Simulation summary

- N on Si's site near the interface of pseudomorphic Si0.5Ge0.5 on Si(001), 3.1 Å from interface 1 on the Si side: r2SCAN (remark: one site in one model; shallow levels aren't counted) stable charge state q at EF = EV (Si₀.₅Ge₀.₅) 0.00 e, q (EF at Si₀.₅Ge₀.₅ CBM) -1 e
- elemental ruthenium (Ru) (space group P6₃/mmc, #194), Si_Ru-N_i pair, 96-site cell, 1.70 Å separation, no common host neighbours, N with 4 Ru neighbours: PBEsol on rescaled r2SCAN geometries (remark: not checked against measurements; the interaction reaches far, so further shells and periodic images may matter) Eb (positive if bound) 0.299 eV
- clean (110) surface of rutile-phase GeO₂ following HBr adsorption to a coverage of 8.4 molecules/nm², reaction HBr(g) → HBr(surface, split or whole), surface area of 1.07 nm² per cell: rev-vdW-DF2//r2SCAN+rVV10 (remark: not checked against measurements; a rebuilt layer, which a real surface needn't reach; sensitive to the slab's thickness) average reaction energy from zero to this coverage -0.86 eV, average reaction energy from 5.6 per nm² to this coverage -0.62 eV
- a-InGaZnO₄ at a low density of 5.53 g/cm³, O atom (of those within 4 Å) whose 1s level changes most at an O vacancy (charge +2): r2SCAN with half a core hole (remark: such values missed their lab check; a learned potential made the glass; some sites include a lasting rearrangement of the glass) averaged shift in the absorption threshold energy of the O K edge relative to the same atom without the defect, 3 sites bonded to 2 In, 1 Ga and 1 Zn -0.32 eV, averaged shift in the absorption threshold energy of the O K edge relative to the same atom without the defect, 4 sites bonded to 1 In, 1 Ga and 1 Zn -0.35 eV, averaged shift in the absorption threshold energy of the O K edge relative to the same atom without the defect, 4 sites bonded to 1 In, 1 Ga and 2 Zn -0.28 eV, O K-edge absorption centroid shift relative to the same atom without the defect, averaged over 33 sites -0.19 eV, O K-edge absorption centroid shift relative to the same atom without the defect, minimum over 33 sites -0.68 eV, defect-induced shift of the O K-edge XAS centroid for the same atom (highest of 33 sites) 0.59 eV
- the aqueous equilibrium [Ru(C2H7NO)(H2O)4]²⁺ + C2H7NO ⇌ [Ru(C2H7NO)2(H2O)2]²⁺ + 2 H2O, ligand, in any protonation state: ethanolamine: PBE0-D3(BJ)/SMD//B3LYP-D4 with 12 explicit outer waters (remark: the same calculation in ωB97M-V/SMD missed its lab check; the method's mean absolute error on like measurements is 3.3 log units) log10 of the association constant at 25 °C 10.4
- amorphous gallium zinc oxide with an atomic Ga:Zn ratio of 2:1, O atom (neighbours Ga at 1.86 Å (which has 4 O), Zn at 2.00 Å (4 O), Zn at 2.01 Å (4 O), Zn at 2.15 Å (4 O)), defect-free melt-quenched model 8, after rearrangement to a lower-energy configuration, 1 eV broadening, energies calibrated against the measured peak of ZnO: r2SCAN with half a core hole (remark: not checked against measurements; a learned potential made the glass) O K-edge XANES peak cross-section (only peak) 1.82 Mb
- cassiterite (tin(IV) oxide), Ag at the Sn position, charge 0, spin 1/2, about C2h symmetry, nucleus: O with 2 Sn at 2.02 Å and 1 Ag at 2.17 Å, 2.17 Å from the atom with the most spin, mean of 2 alike: HSE06 oxygen-17 hyperfine interaction tensor eigenvalue closest to zero -35.7 MHz, ¹⁷O principal hyperfine coupling constant (middle by magnitude) -36.8 MHz, largest-magnitude principal value of the ¹⁷O hyperfine tensor -152 MHz, core-polarisation term of the isotropic ¹⁷O HFCC 32.3 MHz
- ferroelectric orthorhombic (Pca2_1) ZrO₂ with 3.12% uncompensated oxygen vacancies (per O site), clamping: polar-phase (111) plane at 0% biaxial strain, orientation: lowest in energy for this phase, cell: Zr₃₂O₆₂: r2SCAN+rVV10 ECN(Zr) 6.5, average bond length of Zr 2.143 Å, ECN(O) 3.4, average bond length of O 2.142 Å
- CoSi2 (space group Fm-3m), interstitial B, B takes a site of Co and pushes that atom out, under 1 bar each of B2H6 and H2, if no compound forms: r2SCAN (remark: not checked against measurements; the lowest interstitial has a host atom off its site, which may take a high barrier to reach; in the undisturbed crystal it would dissolve less, bind to vacancies much more strongly and perhaps move faster; beyond the dilute limit, so only a formal value) log10 of the boron solubility (atoms per host atom) at 400 °C 0.8, log10 of the boron solubility (atoms per host atom) at 800 °C 2.8
- polar orthorhombic (Pca21) HfO2 with La on 3.12% of the cation sites and V on 3.12% of the cation sites, stress-free, one quasi-random Hf30LaVO64 cell: r2SCAN+rVV10 volume per cation 33.52 Å3, mean polar displacement of the anions from their fluorite sites 0.265 Å
- bare Co(0001), ordered monolayer of the alkyne C8H6 (R-C≡CH → RCC* + ½ H2, R = phenyl), 4.76 molecules per nm², 2 per cell: rev-vdW-DF2 (remark: this kind of calculation missed its lab check) ML thickness (top atom of uncoated substrate to top atom of film, leaving out H) 5.8 Å
- MgO (space group Fm-3m), Au on Mg's site, charge 0, spin 1/2, about D4h symmetry, nucleus: Mg with 6 O at 2.09 to 2.12 Å, 2.99 Å from the atom with the most spin, mean of 4 alike: DD-PBE0 on HSE06 geometries (remark: the isotropic part lacks core polarization) A_iso(²⁵Mg) 0.80 MHz, ²⁵Mg axial hyperfine parameter b (A∥ = a + 2b) -0.10 MHz
- an O vacancy with 2 N in place of 2 O beside it near the interface of monoclinic HfO2(001) on amorphous SiO2, 0.2 Å into the monoclinic HfO2 from interface 1: r2SCAN (remark: one site in one model; involves a charge at which two N have bonded as N2 or its anion; the defect moves or rebonds away from this site; includes a wider rearrangement of the stack; the same calculation in HSE06 missed its lab check) +2/0 transition energy with respect to the valence-band top of monoclinic HfO₂ 1.85 eV
- Al₈As₇Sb (space group F4̄3m, #216), H at the Sb position, alloy with an ordered atomic arrangement: r2SCAN with HSE06 band edges ε(2+/0) − Ev 0.65 eV, Ec − ε(2+/0) 1.00 eV
- β-ZrF₄(100) with one added ZrF₄ unit, reaction Zr(THF)2* + 4 F* → ZrF4(THF)2(g) at the added Zr atom (originally bonded to 6 F), surface area of 1.54 nm² per cell: RPBE//r2SCAN+rVV10 (remark: not checked against measurements; a state may be metastable) etch product desorption energy -0.58 eV
- bare (0001) β-Si₃N₄, N atom (bonded to 2 C and Sn, and to Si of the surface; one of 2 alike) of intact adsorbed Sn(NMe2)4, coverage 0.67 × 10¹⁴ cm⁻²: r2SCAN ΔSCF on r2SCAN+rVV10 geometries (remark: its lab check passed, but had no case like this; the surface is metastable, as it has a lower form) N 1s BE (vs. E_vac of the adsorbate-free surface, one-point calibration to experiment) 405.04 eV, N 1s BE shift from the substrate signal 2.40 eV, N 1s XPS shift due to initial-state effects, measured from the substrate's own peak 2.47 eV, final-state relaxation term in BE(N 1s) − BE(substrate N 1s) -0.07 eV
- zirconium(III) nitride (ZrN) (space group Fm3̄m, #225), Cr dissolved, Δμi ≤ 0 and vacancy E_f ≥ 0 as the only bounds on the rich limits, no limits from other compounds: PBEsol on r2SCAN geometries (remark: not checked against measurements) Q_int (equilibrium, Zr-rich, from the most stable site) 4.92 eV, Q_int (equilibrium, N-rich, from the most stable site) 7.89 eV
- initially bare NiSi(010) surface (Pnma, shortest axis b) at an adsorbed N coverage of 14.2 nm⁻², reaction NH3(g) → N(surface) + 3/2 H2(g), surface area of 1.13 nm² per cell: rev-vdW-DF2//r2SCAN+rVV10 (remark: not checked against measurements; a rebuilt layer, which a real surface needn't reach; the starting surface has a lower form) average reaction energy from zero to this coverage 0.04 eV
- freestanding (001)-oriented monoclinic Hf₀.₅Zr₀.₅O₂ (P21/c) thin film with a thickness of 6 cation layers, Hf and Zr in alternate planes, 2×1 cell, bare, doped with 1 Ge for Hf per 53 Å² cell, dopants in the middle layers: r2SCAN on r2SCAN+rVV10 geometries (remark: not checked against measurements) Ge dopant formation energy with rutile GeO₂ as source and monoclinic HfO₂ as sink 0.599 eV per Ge
- amorphous In-Ga-Zn-O (In:Ga:Zn = 1:4:1), O atom (of a hydroxyl; neighbours Zn at 2.01 Å (which has 4 O), In at 2.27 Å (5 O), In at 2.62 Å (7 O); H at 0.970 Å; 0.97 Å from the defect) at interstitial H (charge +1; as a hydroxyl; nearest metals Zn at 2.4 Å, In at 2.7 Å, In at 2.8 Å, Zn at 2.9 Å and Ga at 3.2 Å): r2SCAN with half a core hole (remark: such values missed their lab check; a learned potential made the glass) O K-edge onset energy relative to that of the same atom in the defect-free cell 2.28 eV, change in oxygen K-edge X-ray absorption centroid energy from that of the same atom without the defect 1.36 eV
- trinickel silicide (Ni₃Si) (space group Pm3̄m, #221), L1_2 structure, uniaxial tension along [111], all other stress components relaxed: PBEsol (remark: past the first instability in r2SCAN) true stress at 10% tensile strain 26.3 GPa, true stress at 12.5% tensile strain 30.0 GPa, true stress at 15% tensile strain 32.6 GPa, true stress at 17.5% tensile strain 34.3 GPa, true stress at 20% tensile strain 35.3 GPa, true stress at 22.5% tensile strain 35.6 GPa
- rearranged form of bare monoclinic HfO2(001), then modified (added HCl: 5.7 per nm²), recoil ejection of HfCl2 from the surface, kick along the outward normal to the group HfCl2 as a whole with ligands that it shared with its neighbours, which has 5 Hf-O and 1 Cl-Hf bonds to the surface and whose Hf lies 2.20 Å below the highest atom, 1.06 nm² cell at 0 K, one trajectory after a recoil of 10.75 eV, the departing fragment being the kicked atoms with any ligands that hung on them, less any that have broken away: r2SCAN molecular dynamics (remark: may be off, as the trajectory didn't conserve energy well) restoring force acting on the outgoing fragment, t = 19.3 fs 4.84 eV/Å, restoring force acting on the outgoing fragment, t = 38.8 fs 4.09 eV/Å, restoring force acting on the outgoing fragment, t = 62.8 fs 3.75 eV/Å, restoring force acting on the outgoing fragment, t = 92.03 fs 3.43 eV/Å, restoring force acting on the outgoing fragment, t = 130.54 fs 2.70 eV/Å, restoring force acting on the outgoing fragment, t = 196.28 fs 0.98 eV/Å
- freestanding (110)-oriented monoclinic ZrO₂ (P21/c) thin film with a thickness of 3 cation layers, nothing adsorbed on either face: r2SCAN+rVV10 (remark: not checked against measurements; it may have no barrier to the lower form; only metastable) ΔE above the lowest-energy configuration found for the same film 104 meV per cation
- amorphous In-Ga-Zn-O (In:Ga:Zn = 2:3:1), Ga atom (bonded to 4 O; 3.34 Å from the defect) at interstitial H (charge -1; as a hydroxyl; nearest metals In at 2.6 Å, Ga at 2.6 Å, In at 2.7 Å, Ga at 2.8 Å and In at 2.8 Å): LAK on r2SCAN geometries (remark: such values missed their lab check; a learned potential made the glass; metals trap two of the electrons, and in HSE06 such forms are almost never as stable as charge +1; includes a lasting rearrangement of the glass; the sign means little, as η is near 1) ⁷¹Ga quadrupole coupling C_Q (eQV_zz/h) -11.8 MHz
- shorted capacitor of polar (Pca21) Hf0.5Zr0.5O2 (001) on Ti-ended TiN(111) and under RuAl(110), 8 cation planes thick, ordered alloy, rock-salt TiN and CsCl-type RuAl strained to fit the film, abrupt single-domain model, polarization counted from cubic fluorite, polarized away from the top interface: PBEsol on r2SCAN+rVV10 geometries (remark: the same calculation in HSE06 missed its lab check; the film became distorted at an interface) Schottky barrier for electrons ΦBn (P away from the contact) 1.30 eV, EC − EF at the interface that the polarisation points towards 0.28 eV, φBp at the interface where P points from the electrode into the film 2.70 eV, hole injection barrier at the electrode to which the polarization points 3.71 eV
- InAl3P4 (space group P-43m), Mo on Al's site, an ordered alloy: r2SCAN with HSE06 band edges (remark: less sure for a partly filled d or f shell; the host's gap may be too narrow) ε(+/0) − Ev 1.38 eV, Ec − ε(+/0) 1.02 eV, ε(0/-) − Ev 2.13 eV, Ec − ε(0/-) 0.27 eV
- bare θ-TaN(0001), ending in Ta, C atom (in C2H5; bonded to 2 H and C, and to 3 Ta of the surface) of reacted EtSH (split into C2H5 (on Ta), S (on Ta) and H (on Ta)), coverage 1.12 per nm²: r2SCAN+rVV10 (remark: the surface is metastable, as it has a lower form; other products may be lower) shortest C–H bond length 1.13 Å, maximum C–H bond length 1.16 Å, C–C bond length 1.53 Å, shortest adsorbate–surface C–Ta distance 2.33 Å, d_max(C–Ta_surf) 2.42 Å, height relative to the topmost heavy atom of the surface before adsorption 1.7 Å
- porous OSG (SiCOH) with CH3/Si = 2/3 (Si₂₇C₁₈O₄₅H₅₄ cell), reaction Si-CH3 + HBr → Si-Br + CH4 of one molecule with one Si-CH3 bond, minimum from a search over such bonds: r2SCAN on r2SCAN+rVV10 geometries (remark: barely checked against measurements; the glass is a bond-switching model; probably about 0.2 eV too low, to judge by coupled cluster on molecules) transition state energy ETS (referenced to the free gas and pristine glass) 1.45 eV
- gaseous InCl(OiPr), name: chloro(isopropoxo)indium: binary-encounter-Bethe (BEB) theory on Hartree-Fock orbitals with an ωB97M-V threshold (remark: this method missed its lab check) peak total electron-impact ionisation cross-section 16.1 Å²
- O segregant at the Σ3 (112)[11̄0] STGB in bcc Ta, preferred segregation site, areal solute density 1/0.80 nm⁻²: r2SCAN minimum O-Ta distance from the solute 2.07 Å, Bader charge on the O solute atom -1.43 e, Voronoi volume VV of solute O 10.4 Å3
- gallium vacancy near the interface of SiO₂ with the two polar faces of GaN, 1.2 Å into the GaN from interface 2, the N face, (000-1), of GaN against SiO2, at a site bonded to 4 N, Fermi level at the VBM of GaN, against α-Ga: HSE06 (remark: one site in one model; the defect moves or rebonds away from this site; not converged with the cell's size; an unsure charge correction; a hybrid's energy for a metal is a doubtful reference; not checked against measurements) E_form(q = -3) 11.84 eV
- Al(C₂H₅)Cl₂ adsorbed on Al-terminated D023-ZrAl₃(110): RPBE//rev-vdW-DF2 (remark: the same calculation in rev-vdW-DF2 missed its lab check on binding energies) ΔG_ads (harmonic approximation, 200 °C, 10 Pa) 0.31 eV, ΔG_ads (harmonic approximation, 300 °C, 10 Pa) 0.59 eV, ΔG_ads (harmonic approximation, 400 °C, 10 Pa) 0.86 eV